Simulation summary

| Formula | Space group | Case | Functional | Result |
|---|---|---|---|---|
| BiBrCaSeTe | C2/m | - | DFT (r2SCAN) | mean interatomic distance between selenium and its 4 nearest neighbouring atoms 2.975 Å; mean interatomic distance between tellurium and its 4 nearest neighbouring atoms 3.093 Å |
| Hf<sub>2</sub>IrPd intermetallic | - | (001) film, about 9 Å thick, orientation given in the ordered crystal's axes, with rhodium in place of the outermost iridium | DFT (LDA) | E<sub>vac</sub> − E<sub>F</sub> 3.95 eV |